{"formula": "Fe2CoPdNi2 intermetallic", "sg": "C2/m, no. 12", "xc": "MACE-MPA-0 (machine-learned potential)", "formation energy [eV per atom]": 0.0}
{"formula": "Fe2P-type Pd2Si", "case": "Mn atom occupying a Si lattice site (site 1 of 2), Mn doping level: 16.7%", "xc": "DFT-r2SCAN", "lattice constant a [Å]": 6.449, "lattice constant c [Å]": 3.613, "mean distance from the doped site to its 9 nearest neighbours [Å]": 2.585, "change in volume per atom [%]": 2.498}
{"formula": "K2PtCl6-type K2SiH6", "case": "Cl atom occupying a H lattice site, substitution level 1/24", "xc": "DFT-PBEsol", "calculated widest gap near the Fermi level [eV]": 2.037, "calculated gap between filled and empty levels [eV]": 2.037}
{"formula": "HfTaSnS6 (hafnium tantalum tin sulfide)", "sg": "P3m1, no. 156", "case": "Se atom occupying a S lattice site (site 3 of 6), substitution level 1/24", "xc": "HISS", "density of states within about 0.4 eV of the Fermi level [states/eV per atom]": 0.180}
{"formula": "VCr3Rh20 intermetallic", "sg": "Fmm2, no. 42", "xc": "DFT-PBEsol", "density of states within about 0.4 eV of the Fermi level [states/eV per atom]": 1.137, "highest zone-centre vibration of the computed cell [cm⁻¹]": 275.0, "energy of mixing from CrRh5 and VRh5 in the P-62m structure [meV/atom]": -1.282}
{"formula": "MnCo3Ga2 intermetallic", "sg": "Cmmm, no. 65", "case": "(010) face, thickness t = 5.9 Å", "xc": "PBEsol+DMFT", "largest lasting moment of a d shell in the paramagnet [μB]": 2.893, "largest instantaneous moment of a d shell [μB]": 3.210}
{"formula": "VMo5Ge2 (vanadium molybdenum germanide)", "sg": "P-4m2, no. 115", "case": "neutral vanadium-site vacancy, 32 atoms/cell", "xc": "DFT-HSE06", "density of states within about 0.4 eV of the Fermi level [states/eV per atom]": 0.416}
{"formula": "Hf4S5Se3", "sg": "P3m1, no. 156", "case": "neutral S-site vacancy (site 1 of 5), 36 atoms/cell", "xc": "r2SCAN+D3(BJ)-ATM", "calculated gap between filled and empty levels [eV]": 0.000}
{"formula": "Y6CSe5", "sg": "C2/m", "xc": "OFR2", "remark": "doubtful: it includes the strain energy of another functional's geometry", "formation energy [eV per atom]": -1.8}
{"formula": "Sr3HfRu2O9", "sg": "P-3m1", "xc": "SCAN+rVV10", "remark": "doubtful: it includes the strain energy of another functional's geometry", "formation energy [eV per atom]": -2.7}
{"formula": "La4Pt3Pb intermetallic", "sg": "Pmm2, no. 25", "xc": "DFT-HSE06", "calculated band gap [eV]": 0.0}
{"formula": "Ba8La intermetallic", "sg": "I4/mmm, no. 139", "xc": "MACE-MPA-0 (machine-learned potential)", "formation energy [eV per atom]": 0.1}